Relaxed structures from a DFT study of the ligand transfer F* + SiCl4 → Cl* + SiFCl3, which hands Cl to the added Al atom (originally bonded to 5 F) on α-AlF3(01-12) with one added AlF3 unit

They can include metastable forms and reference structures, such as a clean host or a free molecule. Learned potentials proposed many of the starting structures, and made any amorphous part.

A slab (Al49Cl4F147Si), relaxed in r2SCAN+rVV10 with the first 56 atoms held:
201
Lattice="13.872 0 0 0.5614 13.8607 0 0 0 27.5" pbc="T T F"
F 6.68 0.451 6
F 13.616 0.451 6.001
F 3.353 3.916 6
F 10.285 3.914 6.001
F 6.958 7.379 6.001
F 13.898 7.383 6
F 3.633 10.847 6
F 10.57 10.849 6
F 1.965 0.369 7.363
F 8.901 0.369 7.363
F 3.991 1.794 7.396
F 10.927 1.794 7.397
F 5.574 3.834 7.363
F 12.509 3.834 7.362
F 0.663 5.26 7.395
F 7.6 5.259 7.396
F 2.246 7.3 7.363
F 9.181 7.299 7.362
F 4.272 8.725 7.396
F 11.207 8.725 7.395
F 5.854 10.765 7.363
F 12.791 10.765 7.363
F 0.944 12.19 7.396
F 7.88 12.19 7.396
Al 0.153 0.141 7.579
Al 7.089 0.141 7.579
Al 3.762 3.606 7.579
Al 10.697 3.606 7.58
Al 0.434 7.072 7.579
Al 7.37 7.071 7.579
Al 4.042 10.536 7.579
Al 10.978 10.537 7.579
Al 3.605 0.18 7.966
Al 10.541 0.18 7.967
Al 0.277 3.646 7.966
Al 7.214 3.645 7.967
Al 3.886 7.111 7.966
Al 10.822 7.111 7.965
Al 0.559 10.576 7.966
Al 7.494 10.576 7.966
F 6.93 1.913 8.076
F 13.866 1.913 8.076
F 2.002 3.298 8.083
F 8.938 3.297 8.086
F 3.603 5.378 8.076
F 10.539 5.378 8.075
F 5.611 6.763 8.085
F 12.546 6.763 8.082
F 7.211 8.843 8.075
F 14.147 8.843 8.077
F 2.283 10.227 8.084
F 9.219 10.228 8.083
F 3.883 12.308 8.076
F 10.819 12.308 8.077
F 5.891 13.693 8.084
F 12.827 13.693 8.084
F 11.03 3.353 9.423
F 7.745 6.806 9.427
F 0.798 6.852 9.436
F 4.421 10.25 9.417
F 11.349 10.276 9.43
F 8.042 13.735 9.425
F 4.1 3.344 9.453
F 1.081 13.771 9.45
F 3.293 0.621 9.602
F 10.249 0.602 9.624
F 13.873 4.044 9.599
F 6.951 4.063 9.626
F 3.569 7.527 9.615
F 10.516 7.536 9.617
F 14.114 10.944 9.623
F 7.179 10.995 9.618
F 5.476 0.591 10.848
F 4.565 12.385 10.831
F 12.404 0.615 10.94
F 7.65 2.01 10.911
F 4.276 5.462 10.88
F 11.201 5.492 10.902
F 5.728 7.519 10.873
F 12.663 7.58 10.937
F 7.87 8.944 10.9
F 2.406 10.969 10.874
F 9.336 11 10.889
F 11.498 12.416 10.895
F 0.687 2.009 11.025
F 2.128 4.045 11.043
F 9.073 4.091 10.984
F 0.946 8.93 11.003
Al 7.223 0.275 11.143
Al 7.474 7.199 11.145
Al 4.154 10.653 11.13
Al 11.092 10.68 11.149
Al 0.284 0.254 11.21
Al 3.905 3.722 11.205
Al 10.812 3.743 11.154
Al 0.54 7.202 11.19
Al 3.76 0.255 11.301
Al 0.375 3.759 11.316
Al 4.013 7.187 11.346
Al 10.689 0.287 11.37
Al 7.357 3.737 11.384
Al 10.947 7.227 11.359
Al 0.688 10.667 11.37
Al 7.624 10.674 11.356
F 12.506 3.362 11.486
F 13.958 5.518 11.478
F 3.515 2.003 11.642
F 10.399 2.046 11.633
F 5.634 3.353 11.564
F 7.082 5.501 11.628
F 2.267 6.849 11.604
F 9.19 6.89 11.613
F 3.772 8.957 11.615
F 10.676 8.989 11.619
F 5.87 10.349 11.618
F 12.801 10.345 11.635
F 7.379 12.439 11.621
F 14.299 12.408 11.565
F 2.586 13.765 11.584
F 9.493 13.802 11.623
F 6.893 0.734 12.892
F 3.825 4.187 12.939
F 10.692 4.204 12.938
F 7.152 7.653 12.888
F 3.843 11.128 12.875
F 10.774 11.153 12.889
F 0.028 0.51 12.966
F 14.143 7.454 12.99
F 4.79 13.744 12.99
F 11.066 0.008 13.092
F 7.689 3.485 13.13
F 0.411 3.772 13.061
F 4.414 6.927 13.061
F 11.308 6.973 13.084
F 7.997 10.402 13.086
F 1.093 10.484 13.094
F 2.2 0.641 14.239
F 4.349 2.039 14.301
F 9.059 0.633 14.422
F 11.234 2.165 14.396
F 2.373 7.53 14.37
F 9.285 7.601 14.412
F 4.519 9.046 14.419
F 11.465 9.108 14.446
F 5.977 11.018 14.443
F 12.925 11.097 14.438
F 8.134 12.535 14.432
Al 7.321 0.411 14.537
F 2.234 3.349 14.483
F 7.852 5.604 14.491
Al 7.547 7.338 14.541
Al 4.236 10.779 14.521
Al 11.185 10.846 14.54
Al 10.921 3.884 14.625
F 1.296 12.518 14.601
Al 3.918 0.342 14.719
Al 0.442 0.394 14.728
F 13.888 2.109 14.716
Al 3.975 3.78 14.692
F 5.724 4.065 14.651
Al 0.649 7.313 14.724
Al 0.537 3.772 14.849
F 0.887 5.516 14.817
Al 10.847 0.413 14.919
Al 4.111 7.276 14.88
Al 11.042 7.361 14.91
Al 0.813 10.801 14.941
Al 7.752 10.781 14.924
Al 7.487 3.849 15.003
F 0.454 9.035 15.015
F 5.669 0.069 15.126
F 9.293 3.519 15.113
F 12.631 4.131 15.094
F 3.733 5.5 15.096
F 10.69 5.564 15.107
F 5.915 6.997 15.108
F 12.818 7.02 15.12
F 2.635 10.46 15.149
F 9.55 10.496 15.107
F 4.124 12.463 15.118
F 12.611 0.057 15.152
F 7.188 2.029 15.195
F 7.415 8.984 15.15
F 11.036 12.479 15.169
F 1.082 0.825 16.409
F 3.503 0.854 16.376
F 3.598 3.272 16.414
F 10.527 0.891 16.484
F 3.817 7.699 16.476
F 10.746 7.752 16.504
F 7.458 11.202 16.507
F 1.043 3.392 16.553
F 7.343 4.245 16.613
F 1.093 7.215 16.612
F 0.5 11.07 16.558
Al 2.297 2.089 16.987
Si 1.267 7.269 18.248
Cl 2.486 5.759 18.708
Cl 1.946 9.076 18.714
Cl 13.271 6.959 18.897
Cl 2.348 2.039 19.058

A slab (Al49Cl4F147Si), relaxed in r2SCAN+rVV10 with the first 56 atoms held:
201
Lattice="13.872 0 0 0.5614 13.8607 0 0 0 27.5" pbc="T T F"
F 6.68 0.451 6
F 13.616 0.451 6.001
F 3.353 3.916 6
F 10.285 3.914 6.001
F 6.958 7.379 6.001
F 13.898 7.383 6
F 3.633 10.847 6
F 10.57 10.849 6
F 1.965 0.369 7.363
F 8.901 0.369 7.363
F 3.991 1.794 7.396
F 10.927 1.794 7.397
F 5.574 3.834 7.363
F 12.509 3.834 7.362
F 0.663 5.26 7.395
F 7.6 5.259 7.396
F 2.246 7.3 7.363
F 9.181 7.299 7.362
F 4.272 8.725 7.396
F 11.207 8.725 7.395
F 5.854 10.765 7.363
F 12.791 10.765 7.363
F 0.944 12.19 7.396
F 7.88 12.19 7.396
Al 0.153 0.141 7.579
Al 7.089 0.141 7.579
Al 3.762 3.606 7.579
Al 10.697 3.606 7.58
Al 0.434 7.072 7.579
Al 7.37 7.071 7.579
Al 4.042 10.536 7.579
Al 10.978 10.537 7.579
Al 3.605 0.18 7.966
Al 10.541 0.18 7.967
Al 0.277 3.646 7.966
Al 7.214 3.645 7.967
Al 3.886 7.111 7.966
Al 10.822 7.111 7.965
Al 0.559 10.576 7.966
Al 7.494 10.576 7.966
F 6.93 1.913 8.076
F 13.866 1.913 8.076
F 2.002 3.298 8.083
F 8.938 3.297 8.086
F 3.603 5.378 8.076
F 10.539 5.378 8.075
F 5.611 6.763 8.085
F 12.546 6.763 8.082
F 7.211 8.843 8.075
F 14.147 8.843 8.077
F 2.283 10.227 8.084
F 9.219 10.228 8.083
F 3.883 12.308 8.076
F 10.819 12.308 8.077
F 5.891 13.693 8.084
F 12.827 13.693 8.084
F 11.052 3.349 9.423
F 0.81 6.831 9.411
F 7.741 6.802 9.423
F 4.417 10.245 9.415
F 11.356 10.272 9.427
F 8.037 13.746 9.444
F 4.106 3.35 9.459
F 1.083 13.771 9.458
F 3.298 0.625 9.6
F 10.259 0.608 9.622
F 6.929 4.051 9.625
F 13.852 4.054 9.602
F 3.561 7.519 9.616
F 10.494 7.543 9.61
F 7.18 10.994 9.615
F 14.119 10.972 9.623
F 4.566 12.384 10.816
F 5.485 0.593 10.875
F 12.417 0.62 10.935
F 7.64 2.009 10.94
F 9.066 4.083 10.935
F 4.26 5.463 10.909
F 11.196 5.495 10.885
F 5.718 7.516 10.873
F 12.653 7.576 10.872
F 0.946 8.946 10.936
F 7.869 8.937 10.88
F 2.407 10.975 10.886
F 9.344 10.993 10.884
F 11.516 12.415 10.882
F 0.679 2.025 11.014
F 2.124 4.058 10.997
Al 10.805 3.746 11.144
Al 0.532 7.221 11.127
Al 7.468 7.2 11.14
Al 4.16 10.655 11.126
Al 11.099 10.683 11.142
Al 0.292 0.266 11.22
Al 7.233 0.269 11.189
Al 3.893 3.72 11.217
Al 3.766 0.255 11.293
Al 0.381 3.774 11.319
Al 10.94 7.228 11.341
Al 7.63 10.666 11.349
Al 10.702 0.286 11.364
Al 7.352 3.738 11.379
Al 4.004 7.189 11.351
Al 0.692 10.676 11.374
F 12.509 3.407 11.545
F 13.965 5.543 11.501
F 3.507 2.001 11.634
F 10.416 2.049 11.629
F 5.622 3.379 11.598
F 7.084 5.506 11.615
F 2.243 6.875 11.605
F 9.188 6.893 11.612
F 3.768 8.958 11.612
F 10.688 8.989 11.616
F 5.873 10.341 11.611
F 12.809 10.343 11.63
F 7.386 12.421 11.622
F 14.311 12.416 11.606
F 2.59 13.771 11.581
F 9.518 13.79 11.616
F 6.949 0.69 12.941
F 10.609 4.221 12.912
F 14.081 7.58 12.902
F 7.136 7.655 12.881
F 3.853 11.124 12.867
F 10.794 11.165 12.881
F 0.051 0.57 12.98
F 3.731 4.15 12.963
F 4.787 13.729 12.97
F 11.127 0.014 13.077
F 7.719 3.526 13.114
F 0.53 3.776 13.063
F 4.386 6.916 13.069
F 11.328 6.962 13.061
F 8.01 10.346 13.067
F 1.073 10.431 13.111
F 2.224 0.649 14.245
F 9.119 0.658 14.34
F 4.332 2.037 14.298
F 8.171 12.483 14.324
F 11.241 2.195 14.41
F 2.34 7.536 14.358
F 9.281 7.614 14.358
F 4.513 9.035 14.395
F 11.471 9.106 14.385
F 5.993 10.993 14.438
F 7.852 5.62 14.504
Al 7.54 7.349 14.533
Al 4.251 10.766 14.509
Al 11.199 10.845 14.529
F 12.946 11.056 14.48
Al 7.393 0.367 14.639
Al 10.882 3.911 14.587
F 5.713 4.089 14.59
Al 0.606 7.369 14.567
F 1.292 12.533 14.575
Al 3.951 0.319 14.692
Al 0.475 0.426 14.744
F 2.214 3.388 14.668
Al 3.978 3.768 14.724
F 13.918 2.154 14.789
F 0.873 5.621 14.805
Al 10.864 0.427 14.892
Al 0.508 3.846 14.862
F 12.609 4.214 14.906
Al 4.1 7.271 14.89
Al 11.025 7.379 14.877
Al 7.777 10.784 14.89
Al 7.468 3.852 14.974
Al 0.841 10.812 14.973
F 5.677 0.031 15.069
F 7.172 2.063 15.115
F 9.281 3.535 15.133
F 3.732 5.493 15.118
F 10.668 5.59 15.097
F 5.908 7.009 15.106
F 12.826 7.065 15.105
F 2.644 10.46 15.133
F 9.576 10.487 15.107
F 4.132 12.443 15.093
F 11.062 12.485 15.145
F 12.635 0.096 15.162
F 0.514 8.999 15.159
F 7.434 8.987 15.164
F 1.171 0.82 16.428
F 3.602 0.762 16.377
F 7.837 0 16.462
F 10.519 0.862 16.473
F 3.706 3.191 16.461
F 3.769 7.721 16.459
F 10.726 7.799 16.461
F 7.5 11.232 16.477
F 7.291 4.23 16.588
F 0.548 11.131 16.579
Al 2.464 1.969 17.08
Cl 0.841 3.68 17.114
Si 7.81 0.05 18.109
Cl 8.303 1.917 18.593
Cl 6.478 13.511 18.611
F 2.65 1.756 18.688
Cl 9.676 12.532 18.715
